Calculated properties

## BN (boron nitride) (P63/mmc), +3.6% equibiaxial strain in (0001), other strain components zero
non-SCC DFTB+LJ (tight binding) results
electron effective mass: 0.68 m_e

## defect chalcopyrite ZnGa2S4 (I-4), +1% uniaxial strain along [100], other dimensions held
DFT-r2SCAN results
mean distance to the nearest neighbour: 2.296 Å
shortest distance from Ga to its first shell of neighbours: 2.286 Å
longest distance from Ga to its first shell of neighbours: 2.292 Å